Relaxed structures from a DFT study of these cases:
- a Si vacancy with added 3 H near the interface of amorphous SiO2 on amorphous InGaZnO4
- a Si vacancy near the interface of amorphous SiO2 on amorphous InGaZnO4

They can include metastable forms and reference structures, such as a clean host or a free molecule. Learned potentials proposed many of the starting structures, and made any amorphous part.

A periodic cell (Ga20H3In20O150Si34Zn20, charge +4, net moment 1 μB), relaxed in r2SCAN:
247
Lattice="11 0 0 0 11 0 0 0 26.3236" pbc="T T T"
Si 9.335 10.109 0.078
O 4.752 10.325 0.064
O 7.642 10.002 0.176
O 9.815 0.573 0.403
O 6.755 1.926 0.426
Zn 8.9 2.171 0.456
Zn 0.466 5.828 0.512
O 1.563 7.512 0.489
O 4.654 3.765 0.564
Ga 6.29 0.186 0.717
O 2.139 2.552 0.693
O 2.101 10.447 0.811
In 5.403 5.826 0.904
O 9.57 6.069 0.959
O 6.635 7.503 1.137
O 10.022 9.072 1.152
In 8.633 7.609 1.848
Ga 0.921 8.774 1.847
Zn 3.024 3.905 1.934
O 9.133 3.286 2.03
O 1.104 4.791 2.147
In 1.912 1.047 2.162
O 6.051 10.836 2.491
O 4.313 5.447 2.678
Zn 4.619 9.428 2.663
Ga 10.74 3.657 2.787
O 2.729 8.496 2.807
O 10.981 7.544 3.075
Zn 7.881 2.507 3.194
O 6.036 2.896 3.208
O 0.718 10.279 3.156
O 0.51 2.085 3.337
O 3.509 10.98 3.347
O 3.179 2.584 3.436
O 8.149 8.573 3.63
Zn 3.676 7.035 3.717
Ga 5.56 4.565 3.786
Zn 0.841 5.97 3.798
Zn 7.467 10.351 3.789
O 7.025 5.677 3.88
In 5.047 1.254 4.009
O 8.541 0.956 4.125
Ga 2.255 9.858 4.113
O 5.132 8.285 4.264
O 10.389 4.582 4.436
In 10.616 0.654 4.586
In 9.953 8.243 4.748
Zn 6.854 7.459 4.795
O 2.403 6.192 4.944
Ga 2.515 2.214 5.127
In 8.44 4.954 5.278
O 6.268 10.967 5.278
O 1.675 0.589 5.435
O 4.794 4.644 5.474
O 7.295 3.257 5.7
O 2.58 9.073 5.702
O 10.02 10.012 5.745
O 8.613 6.955 5.838
O 4.201 1.881 5.927
Zn 5.115 9.415 5.918
O 0.191 7.163 6.119
O 10.096 1.91 6.245
Zn 10.861 3.696 6.213
Ga 3.137 4.973 6.23
In 7.911 1.254 6.264
O 1.854 3.579 6.26
Ga 1.939 7.54 6.464
Ga 5.667 3.543 6.739
O 6.211 8.021 6.934
O 9.446 4.791 7.299
In 2.019 10.529 7.258
O 3.165 6.436 7.401
Ga 9.929 6.695 7.418
O 4.251 10.179 7.522
O 6.144 1.87 7.595
Ga 4.528 1.005 7.658
Zn 9.849 9.953 7.656
O 3.991 3.94 7.909
O 6.454 4.898 7.89
Zn 5.266 6.597 7.923
O 7.851 10.678 7.887
Ga 7.426 8.821 8.057
Zn 10.463 1.715 8.228
O 1.653 8.643 8.193
O 9.168 8.192 8.282
O 2.776 1.27 8.36
O 8.592 2.183 8.41
O 0.277 10.976 8.431
Ga 2.444 3.078 8.486
Ga 7.986 3.961 8.551
O 0.332 6.22 8.711
O 0.621 3.256 8.811
Ga 7.066 1.152 9.211
In 2.235 6.983 9.367
Ga 10.765 4.724 9.547
O 4.402 7.595 9.453
In 4.741 9.599 9.642
O 5.126 0.642 9.666
Zn 5.101 4.018 9.733
O 6.803 8.836 9.818
O 6.802 3.073 9.918
O 8.926 4.884 9.93
Zn 0.846 9.597 9.87
O 3.286 3.117 10.296
O 2.806 10.106 10.699
In 3.157 1.127 10.829
O 6.091 5.695 10.777
O 3.247 5.805 10.766
O 7.657 0.452 10.898
O 10.29 10.158 10.921
Ga 7.867 5.864 11.076
O 1.249 7.989 11.073
In 8.335 9.431 11.089
Ga 4.718 6.812 11.207
O 0.506 4.936 11.266
O 9.756 2.328 11.43
Zn 2.394 4.3 11.515
In 7.744 2.41 11.703
O 8.83 7.271 11.746
Ga 10.59 0.724 11.826
O 1.268 1.54 11.956
O 4.652 8.536 12.056
O 5.756 2.611 12.32
In 0.087 6.803 12.322
Zn 10.763 3.603 12.432
In 2.536 8.884 12.56
O 7.705 4.637 12.65
O 3.662 1.168 13.007
H 8.519 4.832 13.171
O 4.57 5.87 13.261
O 7.39 9.187 13.27
O 2.094 6.864 13.445
Ga 5.556 9.41 13.429
Si 5.134 1.644 13.498
O 2.5 4.182 13.469
O 9.85 10.919 13.458
O 5.965 0.247 13.649
In 5.825 4.313 13.645
O 10.164 5.228 13.57
O 10.373 8.252 13.723
Zn 8.457 7.694 13.808
O 1.33 10.075 13.764
In 1.967 2.022 13.944
Zn 7.911 0.082 14
O 8.258 2.069 14.043
Si 3.057 5.662 13.961
O 10.919 2.632 14.109
Si 10.806 9.75 14.165
O 4.132 9.153 14.609
O 5.165 2.688 14.735
Si 9.573 2.365 14.918
Si 9.737 5.473 15.108
O 8.424 6.354 15.127
O 3.357 5.673 15.561
O 9.253 3.889 15.726
O 10.361 9.883 15.742
O 2.148 2.129 15.931
O 10.983 5.756 16.071
Si 4.016 9.786 16.088
O 9.853 1.445 16.198
O 5.408 10.508 16.377
O 7.92 10.805 16.394
O 2.72 10.628 16.453
O 6.183 7.347 16.617
H 9.427 3.833 16.695
Si 9.548 10.917 16.67
Si 2.439 1.118 17.12
O 4.475 3.829 17.091
Si 3.487 5.089 17.067
Si 6.562 0.202 17.263
O 6.3 1.794 17.347
O 3.939 8.561 17.287
O 1.976 4.835 17.613
Si 0.502 5.498 17.583
O 7.507 5.301 17.817
O 7.593 6.481 17.772
Si 5.145 7.462 17.862
O 3.767 1.487 17.985
Si 4.978 2.557 17.957
H 3.202 8.576 18.013
O 4.216 6.173 18.061
O 1.216 0.988 18.155
O 9.917 10.734 18.211
O 10.401 4.513 18.299
O 0.53 6.967 18.255
O 6.611 10.56 18.735
Si 10.904 0.736 19.049
O 10.041 2.092 19.247
O 5.825 8.094 19.177
O 5.399 3.077 19.423
O 2.566 8.267 19.399
Si 10.276 3.618 19.696
Si 1.152 7.432 19.663
Si 5.94 9.61 19.86
O 4.377 9.966 20.137
O 3.153 4.01 20.393
O 0.177 8.447 20.431
O 0.305 0.084 20.451
O 0.655 3.687 20.491
O 1.529 6.142 20.522
O 9.068 4.161 20.625
Si 4.732 3.849 20.677
O 5.312 5.363 20.806
Si 3.352 8.882 20.753
Si 1.821 4.636 21.036
O 6.71 9.735 21.244
Si 0.618 9.757 21.31
O 4.069 7.664 21.531
O 2.21 9.602 21.615
O 4.964 3.027 22.034
Si 5.022 6.426 22
Si 8.806 3.997 22.235
O 6.462 7.011 22.384
O 7.546 3.033 22.481
O 1.897 4.723 22.634
O 10.852 9.806 22.697
O 6.082 0.836 22.815
O 8.898 8.052 22.812
Si 6.769 10.374 22.77
O 10.184 3.479 22.901
Si 6.126 2.431 22.989
O 8.505 5.435 22.958
O 8.356 10.618 23.038
O 4.328 5.612 23.232
Si 7.836 6.907 23.198
Si 9.442 9.48 23.387
Si 2.899 5.09 23.849
O 6.104 9.386 23.831
O 5.81 2.877 24.516
Si 10.579 3.482 24.487
O 2.975 3.733 24.748
O 2.351 6.383 24.671
O 0.743 2.394 24.754
O 7.564 6.934 24.804
O 9.692 9.436 24.969
O 2.985 0.95 25.122
O 10.898 4.963 25.113
O 2.841 9.117 25.055
O 9.122 3.202 25.199
Si 2.242 2.404 25.394
In 8.709 5.287 25.614
In 6.183 8.475 25.631
Si 2.756 7.599 25.672
Si 3.153 10.501 25.886
Si 5.965 3.23 26.089
O 4.309 7.289 26.144
O 6.887 4.573 26.313

A periodic cell (Ga20H3In20O150Si34Zn20, charge +4, net moment 1 μB), relaxed in r2SCAN:
247
Lattice="11 0 0 0 11 0 0 0 26.3236" pbc="T T T"
Si 9.302 10.109 0.098
O 4.734 10.313 0.076
O 7.609 9.993 0.183
O 9.764 0.576 0.432
O 6.72 1.927 0.41
Zn 8.85 2.175 0.543
Zn 0.452 5.824 0.53
O 1.544 7.511 0.495
O 4.624 3.769 0.56
Ga 6.27 0.19 0.719
O 2.149 2.541 0.711
O 2.08 10.441 0.817
In 5.386 5.818 0.889
O 9.55 6.066 0.965
O 6.61 7.495 1.145
O 9.999 9.073 1.167
Zn 3.019 3.904 1.949
In 8.607 7.604 1.851
Ga 0.914 8.776 1.851
O 9.103 3.311 2.094
In 1.917 1.042 2.176
O 1.104 4.788 2.153
O 6.052 10.836 2.493
O 4.317 5.447 2.68
Zn 4.628 9.421 2.658
Ga 10.737 3.661 2.804
O 2.735 8.491 2.807
O 10.995 7.537 3.074
O 6.023 2.899 3.181
O 0.726 10.266 3.172
O 0.501 2.078 3.324
Zn 7.879 2.551 3.314
O 3.513 10.979 3.341
O 3.172 2.586 3.452
O 8.157 8.57 3.635
Zn 3.692 7.036 3.712
Ga 5.575 4.568 3.776
Zn 0.859 5.971 3.803
Zn 7.479 10.348 3.777
O 7.032 5.688 3.903
In 5.059 1.25 4.001
O 8.562 0.941 4.125
Ga 2.273 9.845 4.117
O 5.141 8.285 4.257
O 10.421 4.591 4.455
In 10.635 0.65 4.585
In 9.976 8.246 4.742
Zn 6.869 7.472 4.814
O 2.422 6.193 4.949
Ga 2.543 2.197 5.146
In 8.46 4.982 5.298
O 6.284 10.96 5.267
O 1.688 0.581 5.441
O 4.802 4.604 5.464
O 7.339 3.233 5.62
O 2.631 9.075 5.711
O 10.02 10.015 5.736
O 4.221 1.845 5.923
O 8.656 6.981 5.851
Zn 5.123 9.423 5.908
O 0.237 7.211 6.139
In 7.951 1.236 6.244
Zn 10.887 3.692 6.222
Ga 3.165 4.979 6.209
O 10.132 1.903 6.251
O 1.902 3.567 6.311
Ga 1.989 7.547 6.497
Ga 5.727 3.553 6.727
O 6.248 8.032 6.898
O 9.503 4.808 7.263
In 2.068 10.53 7.267
O 3.227 6.415 7.404
Ga 9.993 6.702 7.435
O 4.3 10.176 7.543
O 6.194 1.868 7.556
Zn 9.903 9.95 7.641
Ga 4.566 1.01 7.662
O 6.573 4.965 7.729
O 4.079 3.88 7.95
Zn 5.336 6.572 7.894
O 7.906 10.69 7.864
Ga 7.471 8.826 8.011
Zn 10.486 1.711 8.243
O 1.754 8.637 8.221
O 2.806 1.273 8.349
O 9.214 8.202 8.293
O 8.629 2.223 8.409
Ga 2.445 3.076 8.428
O 0.318 10.969 8.43
Ga 8.037 4.024 8.509
O 0.433 6.208 8.706
O 0.636 3.262 8.804
Ga 7.121 1.169 9.162
In 2.334 6.969 9.396
O 4.531 7.539 9.467
Ga 10.84 4.738 9.582
In 4.783 9.599 9.65
O 5.164 0.686 9.65
O 6.831 3.182 9.829
Zn 5.016 3.692 9.787
O 8.997 4.967 9.843
O 6.851 8.884 9.768
Zn 0.909 9.608 9.877
O 3.19 3.136 10.312
O 2.854 10.141 10.688
O 7.711 0.506 10.847
O 3.324 5.813 10.845
In 3.176 1.152 10.874
O 10.356 10.178 10.937
In 8.41 9.477 10.978
O 1.341 8.02 11.083
Ga 8.122 5.785 11.238
O 0.468 4.973 11.338
O 6.296 5.801 11.322
Ga 4.804 6.84 11.262
O 9.845 2.35 11.405
In 7.814 2.483 11.616
Zn 2.346 4.346 11.571
O 9.004 7.332 11.726
Ga 10.645 0.758 11.835
O 4.722 8.658 11.947
O 1.338 1.449 12.004
O 5.789 2.731 12.128
In 0.179 6.901 12.38
Zn 10.381 3.831 12.524
O 8.169 4.445 12.583
In 2.604 8.959 12.572
O 3.726 1.426 13.018
O 7.411 9.335 13.149
In 6.135 4.595 13.289
O 4.612 6.02 13.343
Ga 5.585 9.656 13.251
Si 5.22 1.916 13.438
O 2.532 4.277 13.542
O 2.155 6.972 13.496
O 9.927 10.963 13.476
O 5.992 0.455 13.609
Zn 8.449 7.804 13.638
O 10.504 5.427 13.799
O 1.368 10.043 13.842
Zn 7.951 0.149 13.884
In 1.951 2.128 13.922
O 10.367 8.278 13.862
Si 3.119 5.748 13.969
O 8.294 2.043 14.057
O 10.914 2.766 14.139
Si 10.834 9.796 14.223
O 4.122 9.382 14.393
O 5.406 3.057 14.562
O 8.143 6.355 14.844
Si 9.587 2.382 14.921
Si 9.475 5.531 14.98
O 9.152 3.979 15.635
O 3.34 5.877 15.626
O 10.36 9.949 15.799
O 2.203 1.817 15.874
Si 4.091 9.691 15.975
H 3.832 7.364 16.089
O 9.849 1.514 16.239
H 8.42 3.953 16.283
O 10.429 6.124 16.328
H 10.546 7.093 16.272
O 5.454 10.392 16.384
O 7.905 10.864 16.458
O 4.269 8.102 16.64
O 2.808 10.348 16.641
Si 9.524 10.985 16.712
Si 2.449 0.898 17.138
O 4.211 3.772 17.066
Si 3.302 5.079 17.063
O 6.325 6.593 17.127
Si 6.518 0.228 17.267
O 6.177 1.814 17.259
O 1.71 4.831 17.358
Si 0.341 5.576 17.737
Si 4.855 2.541 17.921
O 7.434 4.65 17.886
Si 5.062 7.261 17.946
O 3.731 1.391 18.017
O 1.195 0.86 18.141
O 3.918 6.137 18.157
O 7.19 5.769 18.266
O 0.572 7.078 18.253
O 9.859 10.746 18.254
O 10.323 4.626 18.502
O 6.507 10.661 18.773
Si 10.894 0.711 19.073
O 5.61 8.213 19.092
O 10.062 2.095 19.229
O 5.325 3.137 19.347
O 2.596 8.233 19.551
Si 1.183 7.463 19.719
Si 10.232 3.587 19.793
Si 5.83 9.684 19.871
O 4.311 10.052 20.282
O 3.087 3.971 20.374
O 1.403 6.042 20.424
O 0.29 0.08 20.484
O 0.173 8.437 20.499
O 0.606 3.598 20.602
Si 4.675 3.86 20.645
O 9.008 4.084 20.717
O 5.203 5.395 20.788
Si 3.325 8.907 20.862
Si 1.769 4.597 21.05
O 6.679 9.695 21.219
Si 0.598 9.764 21.367
O 4.08 7.708 21.653
O 2.174 9.617 21.729
O 4.962 3.023 21.981
Si 5.001 6.426 22.039
Si 8.776 3.946 22.329
O 6.481 6.936 22.368
O 7.512 2.995 22.578
O 1.898 4.77 22.631
O 10.796 9.835 22.729
O 6.016 0.801 22.781
O 8.886 8.028 22.833
Si 6.71 10.337 22.751
Si 6.065 2.394 22.989
O 10.16 3.426 22.972
O 8.507 5.398 23.046
O 8.289 10.589 23.047
Si 7.829 6.883 23.228
O 4.337 5.585 23.27
Si 9.393 9.472 23.408
O 6.045 9.344 23.809
Si 2.889 5.088 23.867
O 5.701 2.822 24.51
Si 10.564 3.446 24.555
O 2.94 3.721 24.745
O 2.338 6.382 24.68
O 0.726 2.355 24.803
O 7.538 6.941 24.827
O 9.65 9.436 24.988
O 2.981 0.941 25.131
O 10.9 4.937 25.146
O 2.821 9.114 25.059
O 9.112 3.186 25.274
Si 2.233 2.389 25.414
In 8.692 5.276 25.626
In 6.157 8.478 25.636
Si 2.738 7.599 25.68
Si 3.135 10.492 25.894
Si 5.918 3.216 26.069
O 6.841 4.565 26.248
O 4.29 7.29 26.151

A periodic cell (Ga20H3In20O150Si34Zn20, charge +3), relaxed in r2SCAN:
247
Lattice="11 0 0 0 11 0 0 0 26.3236" pbc="T T T"
Si 9.341 10.145 0.061
O 4.754 10.317 0.079
O 7.647 10.018 0.162
O 6.746 1.944 0.436
O 9.795 0.597 0.472
Zn 0.472 5.84 0.524
O 1.578 7.518 0.493
Zn 8.866 2.193 0.578
O 4.658 3.789 0.572
Ga 6.298 0.2 0.707
O 2.168 2.554 0.722
O 2.09 10.449 0.816
In 5.42 5.844 0.875
O 9.569 6.078 0.971
O 6.637 7.53 1.137
O 10.04 9.077 1.103
In 8.638 7.64 1.833
Ga 0.931 8.809 1.824
Zn 3.038 3.931 1.936
O 9.105 3.324 2.132
In 1.897 1.064 2.172
O 1.108 4.812 2.163
O 6.051 10.87 2.483
Zn 4.621 9.464 2.635
O 4.324 5.492 2.66
Ga 10.738 3.698 2.825
O 2.734 8.53 2.799
O 10.993 7.59 3.073
O 6.02 2.945 3.181
O 0.721 10.313 3.16
O 3.506 0.015 3.336
O 0.517 2.123 3.357
O 3.182 2.625 3.444
Zn 7.873 2.591 3.362
O 8.175 8.626 3.617
Zn 3.694 7.072 3.699
Ga 5.573 4.618 3.767
Zn 0.85 6.015 3.793
Zn 7.462 10.392 3.778
O 7.035 5.734 3.887
In 5.039 1.303 3.988
Ga 2.264 9.88 4.106
O 8.561 0.965 4.158
O 5.136 8.335 4.248
O 10.407 4.642 4.465
In 10.635 0.691 4.609
Zn 6.866 7.525 4.782
In 9.973 8.293 4.75
O 2.416 6.241 4.93
Ga 2.521 2.265 5.131
O 6.258 0.02 5.258
In 8.448 5.031 5.304
O 1.695 0.638 5.438
O 4.805 4.704 5.458
O 7.326 3.283 5.594
O 2.594 9.116 5.705
O 8.624 7.032 5.84
O 10.108 10.037 5.781
O 4.215 1.952 5.919
Zn 5.107 9.482 5.896
O 0.203 7.192 6.132
Zn 10.867 3.762 6.244
Ga 3.147 5.024 6.21
In 7.929 1.293 6.267
O 10.113 1.968 6.254
O 1.871 3.628 6.282
Ga 1.945 7.588 6.469
Ga 5.698 3.602 6.703
O 6.226 8.098 6.894
O 9.454 4.863 7.303
In 2.029 10.587 7.259
O 3.151 6.465 7.397
Ga 9.943 6.754 7.443
O 6.182 1.944 7.55
O 4.253 10.273 7.497
Ga 4.543 1.101 7.654
Zn 9.886 10.004 7.697
O 6.529 4.983 7.76
Zn 5.289 6.636 7.834
O 4.037 3.989 7.915
O 7.885 10.742 7.863
Ga 7.434 8.891 8.034
Zn 10.467 1.786 8.233
O 1.649 8.703 8.202
O 9.166 8.248 8.288
O 0.309 0.059 8.441
O 2.781 1.349 8.357
O 8.598 2.281 8.412
Ga 2.446 3.163 8.464
Ga 7.985 4.057 8.571
O 0.618 3.342 8.8
O 0.322 6.282 8.764
Ga 7.081 1.256 9.197
O 4.394 7.717 9.307
In 2.226 7.045 9.38
O 5.155 0.758 9.614
Ga 10.768 4.777 9.614
In 4.752 9.721 9.604
Zn 5.045 4.063 9.791
O 6.784 8.929 9.788
O 6.769 3.175 9.911
O 8.924 4.965 9.949
Zn 0.887 9.67 9.914
O 3.242 3.195 10.289
O 6.14 5.787 10.672
O 3.339 5.859 10.721
O 2.877 10.159 10.709
O 7.721 0.576 10.848
In 3.077 1.204 10.801
O 10.251 10.237 10.818
Ga 4.8 6.952 10.965
Ga 7.878 5.923 11.133
O 1.328 8.082 11.132
In 8.312 9.513 11.086
O 0.525 5.02 11.311
O 9.704 2.532 11.423
Zn 2.439 4.395 11.558
Ga 10.44 0.852 11.679
In 7.683 2.503 11.72
O 8.85 7.325 11.765
O 1.16 1.562 11.857
O 4.712 8.443 12.072
O 5.716 2.681 12.408
In 0.122 6.906 12.355
Zn 10.801 3.711 12.531
In 2.629 8.97 12.653
O 7.65 4.775 12.772
O 3.565 1.216 12.923
O 7.503 9.35 13.114
H 8.507 4.922 13.24
O 9.803 0.059 13.334
O 5.882 0.19 13.492
Si 5.046 1.582 13.46
O 2.379 4.193 13.47
O 4.581 5.635 13.484
O 2.149 6.892 13.473
Ga 5.646 9.264 13.505
O 10.132 5.464 13.621
H 5.032 6.482 13.693
O 10.401 8.415 13.666
O 1.299 10.305 13.719
Zn 8.477 7.788 13.787
Zn 7.831 0.176 13.944
In 1.717 1.631 13.918
O 8.106 2.139 14.001
In 6.046 4.089 14.04
O 10.795 2.691 14.146
Si 2.915 5.593 14.07
Si 10.755 9.934 14.083
O 6.425 7.495 14.396
O 3.99 9.3 14.444
O 5.106 2.473 14.817
Si 9.385 2.572 14.941
Si 9.845 5.396 15.218
O 8.927 4.074 15.457
O 6.033 6.613 15.467
O 8.894 6.722 15.476
O 3.178 5.646 15.65
O 10.33 10.096 15.648
O 2.127 1.949 15.835
Si 4.006 9.707 16.041
O 0.165 5.388 16.105
O 9.644 1.609 16.203
H 8.26 6.805 16.216
O 5.346 10.603 16.192
O 7.852 10.812 16.298
O 2.7 10.484 16.538
Si 9.46 0.054 16.612
O 6.566 7.111 16.728
O 4.242 8.402 16.942
O 4.495 3.791 17.004
Si 2.408 1.008 17.093
Si 3.503 5.051 17.123
Si 6.482 0.201 17.162
O 6.278 1.792 17.332
Si 0.573 5.34 17.677
O 2.072 4.729 17.801
Si 5.222 7.433 17.755
O 3.72 1.471 17.942
Si 4.94 2.528 17.92
O 4.375 6.101 18
O 1.154 0.989 18.103
O 9.836 10.771 18.135
O 0.551 6.873 18.195
O 10.494 4.457 18.481
O 6.518 10.529 18.62
Si 10.86 0.7 19.016
O 5.949 8.042 19.057
O 9.99 2.023 19.328
O 5.317 3.057 19.396
O 2.588 7.987 19.484
Si 1.123 7.308 19.644
Si 10.291 3.528 19.802
Si 5.923 9.547 19.763
O 4.356 9.817 20.061
O 3.126 4.021 20.444
O 0.157 8.369 20.38
O 0.302 10.985 20.372
O 1.273 5.974 20.528
O 0.654 3.462 20.655
Si 4.704 3.822 20.675
O 9.09 4.116 20.726
Si 3.343 8.741 20.715
O 5.326 5.312 20.835
Si 1.752 4.542 21.087
Si 0.631 9.673 21.241
O 6.69 9.723 21.156
O 4.111 7.62 21.601
O 2.217 9.525 21.562
O 4.953 2.977 22.021
Si 5.05 6.373 22.028
Si 8.812 3.963 22.316
O 6.502 6.94 22.408
O 7.529 3.032 22.567
O 10.876 9.762 22.642
O 1.893 4.711 22.68
Si 6.775 10.341 22.686
O 6.088 0.802 22.792
O 8.929 8.025 22.84
O 8.367 10.591 22.927
Si 6.102 2.394 22.993
O 10.17 3.419 22.997
O 8.543 5.402 23.075
Si 7.865 6.89 23.233
O 4.361 5.563 23.275
Si 9.464 9.486 23.338
O 6.143 9.359 23.78
Si 2.913 5.075 23.866
O 5.749 2.812 24.526
Si 10.587 3.447 24.567
O 2.368 6.377 24.683
O 0.752 2.358 24.818
O 2.979 3.726 24.781
O 7.588 6.962 24.84
O 9.705 9.543 24.928
O 3.005 0.949 25.146
O 2.84 9.122 25.058
O 10.925 4.94 25.157
O 9.145 3.19 25.309
Si 2.259 2.399 25.422
In 8.724 5.286 25.615
In 6.198 8.493 25.604
Si 2.767 7.601 25.669
Si 3.154 10.496 25.895
Si 5.95 3.23 26.076
O 4.324 7.309 26.136
O 6.872 4.581 26.252

A periodic cell (Ga20H3In20O150Si34Zn20, charge +3), relaxed in r2SCAN:
247
Lattice="11 0 0 0 11 0 0 0 26.3236" pbc="T T T"
Si 9.282 10.12 0.079
O 4.701 10.329 0.055
O 7.59 10.014 0.18
O 9.765 0.584 0.405
O 6.706 1.939 0.414
Zn 8.841 2.177 0.473
O 4.609 3.783 0.548
Zn 0.438 5.844 0.476
O 1.536 7.524 0.475
Ga 6.239 0.201 0.698
O 2.095 2.545 0.669
O 2.051 10.438 0.787
In 5.364 5.84 0.868
O 9.541 6.082 0.937
O 6.593 7.515 1.111
O 9.982 9.085 1.145
In 8.588 7.615 1.823
Ga 0.906 8.797 1.828
Zn 3.003 3.91 1.899
O 9.094 3.326 2.011
In 1.89 1.054 2.135
O 1.095 4.809 2.102
O 6.013 10.863 2.472
Zn 4.584 9.456 2.642
Ga 10.711 3.694 2.743
O 4.295 5.48 2.654
O 2.696 8.523 2.81
O 10.977 7.561 3.05
O 0.693 10.297 3.14
Zn 7.847 2.603 3.228
O 5.993 2.952 3.152
O 0.487 2.12 3.291
O 3.481 10.996 3.324
O 3.16 2.574 3.369
O 8.13 8.607 3.596
Zn 0.855 5.987 3.748
Zn 3.675 7.062 3.688
Zn 7.46 10.395 3.746
Ga 5.558 4.618 3.765
O 7.014 5.75 3.852
In 5.02 1.298 3.966
O 8.523 1.006 4.065
Ga 2.229 9.898 4.122
O 5.109 8.33 4.243
O 10.347 4.662 4.358
In 10.589 0.688 4.526
In 9.951 8.28 4.703
Zn 6.842 7.525 4.775
O 2.4 6.228 4.92
Ga 2.467 2.224 5.061
O 6.268 0.025 5.233
In 8.422 5.037 5.268
O 1.638 0.587 5.405
O 4.793 4.702 5.447
O 7.302 3.309 5.578
O 2.588 9.123 5.719
O 9.921 10.065 5.664
O 8.632 7.026 5.836
O 4.137 1.861 5.867
Zn 5.121 9.491 5.877
O 1.774 3.642 6.03
Zn 10.841 3.744 6.102
O 0.208 7.285 6.127
In 7.91 1.319 6.2
O 10.106 1.952 6.181
Ga 3.109 4.94 6.225
Ga 1.984 7.54 6.379
Ga 5.692 3.649 6.734
O 6.234 8.083 6.868
O 9.509 4.852 7.243
In 2.028 10.593 7.272
O 3.161 6.468 7.37
Ga 9.965 6.755 7.405
O 6.162 1.973 7.511
O 4.278 10.267 7.482
Ga 4.537 1.109 7.612
Zn 9.806 10.074 7.562
O 6.579 5.011 7.721
O 3.91 3.955 7.757
Zn 5.293 6.589 7.785
O 7.835 10.725 7.828
Ga 7.459 8.853 8.001
Zn 10.523 1.811 8.167
O 8.632 2.252 8.297
O 9.213 8.269 8.269
O 1.69 8.741 8.273
O 0.244 0.029 8.387
O 2.81 1.289 8.419
Ga 8.036 4.037 8.486
Ga 2.57 3.096 8.649
O 0.368 6.3 8.722
O 0.73 3.307 8.836
Ga 7.121 1.251 9.147
O 4.463 7.698 9.288
In 2.292 7.041 9.355
Ga 10.857 4.775 9.544
In 4.848 9.722 9.524
O 5.215 0.774 9.582
Zn 0.593 9.429 9.746
O 6.823 8.849 9.77
O 6.96 3.133 9.88
O 9.018 4.917 9.865
O 3.411 3.128 10.419
Zn 5.292 3.798 10.527
O 3.365 5.886 10.742
O 7.756 0.531 10.782
O 6.18 5.674 10.773
Ga 4.883 6.923 10.909
In 3.34 1.112 11.02
O 3.358 10.073 11.019
O 10.312 10.126 10.954
Ga 7.962 5.838 11.057
O 1.332 8.046 11.11
In 8.327 9.504 11.053
O 0.573 4.979 11.28
O 9.934 2.283 11.457
Zn 2.482 4.427 11.539
In 7.906 2.429 11.696
O 8.869 7.254 11.746
Ga 10.724 0.655 11.896
O 1.431 1.358 12.05
O 5.899 2.693 12.212
In 0.131 6.855 12.358
O 4.814 8.087 12.354
Zn 10.903 3.595 12.457
O 7.884 4.601 12.579
In 2.696 8.836 12.67
H 8.753 4.799 13.009
O 7.502 9.389 13.027
O 3.836 1.489 13.135
H 4.812 6.682 13.256
Si 5.366 1.885 13.525
O 2.487 4.143 13.471
O 4.653 5.718 13.505
O 2.166 6.795 13.45
O 9.928 10.89 13.508
O 10.29 5.195 13.628
Ga 5.689 9.354 13.558
O 6.06 0.4 13.69
Zn 8.33 7.682 13.759
O 10.248 8.138 13.813
O 1.288 9.855 13.827
Zn 7.965 0.146 13.938
In 2.068 1.999 14.048
O 8.402 2.114 14.035
O 0.043 2.58 14.111
Si 3.021 5.565 14.06
Si 10.762 9.636 14.234
In 6.472 4.727 14.319
O 4.031 9.454 14.429
O 5.566 2.969 14.73
O 6.532 7.911 14.675
Si 9.718 2.272 14.937
O 8.198 5.866 14.956
Si 9.706 5.321 15.124
O 5.87 6.934 15.489
O 3.196 5.602 15.643
O 9.441 3.752 15.817
O 10.242 9.743 15.788
O 2.169 2.159 16.034
Si 3.992 9.807 16.034
O 9.971 1.308 16.177
O 10.754 5.903 16.172
O 5.356 10.639 16.28
O 7.885 10.863 16.443
O 2.693 10.639 16.467
Si 9.508 10.839 16.711
H 9.645 3.743 16.795
O 6.358 7.106 16.84
O 4.079 8.491 16.952
Si 6.484 0.253 17.242
Si 2.429 1.086 17.19
O 4.323 3.812 17.166
Si 3.351 5.092 17.17
O 6.242 1.854 17.37
O 1.817 4.899 17.677
Si 0.349 5.581 17.66
Si 5.02 7.507 17.804
Si 4.912 2.563 18.019
O 3.742 1.452 18.083
O 4.125 6.195 18.069
O 1.183 0.976 18.201
O 9.896 10.68 18.25
O 10.3 4.492 18.312
O 0.366 7.015 18.369
O 6.482 10.599 18.71
Si 10.862 0.715 19.073
O 5.738 8.122 19.114
O 9.967 2.063 19.222
O 5.353 3.106 19.469
O 2.49 8.175 19.547
Si 10.206 3.581 19.701
Si 1.059 7.443 19.764
Si 5.838 9.615 19.823
O 4.294 9.963 20.177
O 3.081 4.056 20.373
O 0.251 0.113 20.5
O 0.593 3.612 20.495
O 0.099 8.476 20.54
O 9.008 4.131 20.637
O 1.31 6.095 20.595
Si 4.655 3.888 20.694
O 5.237 5.393 20.84
Si 3.277 8.873 20.797
Si 1.724 4.608 21.043
O 6.648 9.732 21.2
Si 0.583 9.795 21.37
O 4.028 7.703 21.637
O 2.169 9.646 21.68
Si 4.972 6.45 22.039
O 4.866 3.052 22.052
Si 8.745 3.992 22.241
O 6.428 7.005 22.412
O 7.462 3.061 22.496
O 1.86 4.669 22.642
Si 6.703 10.376 22.717
O 6.017 0.843 22.764
O 8.869 8.066 22.804
O 10.81 9.874 22.758
O 10.118 3.454 22.904
Si 6.043 2.434 22.974
O 8.485 5.439 22.968
O 8.288 10.625 23.006
Si 7.816 6.916 23.195
O 4.291 5.611 23.27
Si 9.384 9.505 23.381
Si 2.855 5.076 23.847
O 6.046 9.409 23.809
O 5.731 2.846 24.512
Si 10.528 3.466 24.483
O 0.696 2.379 24.737
O 2.289 6.37 24.665
O 2.932 3.726 24.754
O 7.553 6.953 24.805
O 2.797 9.115 25.027
O 9.605 9.445 24.969
O 2.937 0.94 25.1
O 10.857 4.949 25.1
O 9.078 3.195 25.207
Si 2.194 2.394 25.374
In 8.674 5.285 25.6
Si 2.717 7.598 25.643
In 6.155 8.488 25.598
Si 3.106 10.493 25.862
Si 5.913 3.234 26.07
O 4.274 7.294 26.104
O 6.836 4.581 26.267
